When SrZrTeO6 (space group P-31c, no. 163) is calculated with r2SCAN, the O 2p electron count per atom (filled states) is 5.0 and the band center ε_2p − E_VBM of occupied O states is -1.76 eV. We ran r2SCAN on SrAu2Ga5 (space group C2/m, no. 12) and found that its Au 5d electron count per atom (filled states) is 9.5, its Au 5d-band center vs. EF (occupied states) is -5.47 eV, its Ga 4s electron count per atom (filled states) is 1.2, its Ga 4s-band center vs. EF (occupied states) is -6.23 eV, its Ga 4p electron count per atom (filled states) is 2.2 and its Ga 4p-band center vs. EF (occupied states) is -3.77 eV. When Nb3MoS6 (space group P6_322, no. 182) is calculated with r2SCAN, the Nb 4d electron count per atom (filled states) is 4.2, the Nb 4d-band center vs. EF (occupied states) is -3.70 eV, the Mo 4d electron count per atom (filled states) is 5.2, the Mo 4d-band center vs. EF (occupied states) is -3.08 eV, the S 3p electron count per atom (filled states) is 4.4 and the S 3p-band center vs. EF (occupied states) is -4.75 eV. When Ti12SnSb3 (space group Pmmm, no. 47) is calculated with r2SCAN, the Ti 3d electron count per atom (filled states) is 3.0, the Ti 3d-band center vs. EF (occupied states) is -1.32 eV, the Sn 5s electron count per atom (filled states) is 1.3, the Sn 5s-band center vs. EF (occupied states) is -8.42 eV, the Sn 5p electron count per atom (filled states) is 3.4 and the Sn 5p-band center vs. EF (occupied states) is -3.06 eV. We ran r2SCAN on RhIr2Ga4 (space group I4/mmm, no. 139) and found that its Rh 4d electron count per atom (filled states) is 8.5, its Rh 4d-band center vs. EF (occupied states) is -3.15 eV, its Ir 5d electron count per atom (filled states) is 8.1, its Ir 5d-band center vs. EF (occupied states) is -3.66 eV, its Ga 4s electron count per atom (filled states) is 1.0 and its Ga 4s-band center vs. EF (occupied states) is -8.15 eV. We ran r2SCAN on ZnSnGe2O6 (space group C2/c) and found that its Ge 4s electron count per atom (filled states) is 0.5, its band center ε_4s − E_VBM of occupied Ge states is -8.95 eV, its Ge 4p electron count per atom (filled states) is 1.0, its band center ε_4p − E_VBM of occupied Ge states is -5.55 eV, its O 2p electron count per atom (filled states) is 5.1 and its band center ε_2p − E_VBM of occupied O states is -3.89 eV. When Sr4Sn3O10 (space group I4/mmm, no. 139) is calculated with r2SCAN, the Sn 5s electron count per atom (filled states) is 0.6, the band center ε_5s − E_VBM of occupied Sn states is -6.70 eV, the Sn 5p electron count per atom (filled states) is 0.9, the band center ε_5p − E_VBM of occupied Sn states is -3.84 eV, the O 2p electron count per atom (filled states) is 5.2 and the band center ε_2p − E_VBM of occupied O states is -1.77 eV. When ordered V3W1.5Mo0.5 (space group P2_1/m, no. 11) is calculated with r2SCAN, the V 3d electron count per atom (filled states) is 3.9, the V 3d-band center vs. EF (occupied states) is -1.57 eV, the W 5d electron count per atom (filled states) is 5.1, the W 5d-band center vs. EF (occupied states) is -2.21 eV, the Mo 4d electron count per atom (filled states) is 5.4 and the Mo 4d-band center vs. EF (occupied states) is -2.10 eV. When Rb3AsO3S (space group P2_1/m, no. 11) is calculated with r2SCAN, the O 2p electron count per atom (filled states) is 5.1, the band center ε_2p − E_VBM of occupied O states is -1.76 eV, the S 3p electron count per atom (filled states) is 5.0 and the band center ε_3p − E_VBM of occupied S states is -0.83 eV. When Eu3FeO6 (space group Cmc2_1, no. 36) is calculated with r²SCAN+U, the Eu 5d electron count per atom (filled states) is 1.2, the band center ε_5d − E_VBM of occupied Eu states is -3.01 eV, the Eu 4f electron count per atom (filled states) is 6.2, the band center ε_4f − E_VBM of occupied Eu states is -1.08 eV, the Fe 3d electron count per atom (filled states) is 5.7 and the band center ε_3d − E_VBM of occupied Fe states is -5.36 eV. When Ta2MnCoIr2Zn2 (space group P-4m2, no. 115) is calculated with r2SCAN, the Ta 5d electron count per atom (filled states) is 4.2, the Ta 5d-band center vs. EF (occupied states) is -3.22 eV, the Mn 3d electron count per atom (filled states) is 5.7, the Mn 3d-band center vs. EF (occupied states) is -3.03 eV, the Co 3d electron count per atom (filled states) is 7.8 and the Co 3d-band center vs. EF (occupied states) is -2.42 eV. When Li2CuF5 (space group C2/c, no. 15) is calculated with r2SCAN, the Cu 3d electron count per atom (filled states) is 8.7, the band center ε_3d − E_VBM of occupied Cu states is -3.35 eV, the F 2p electron count per atom (filled states) is 5.7 and the band center ε_2p − E_VBM of occupied F states is -2.04 eV.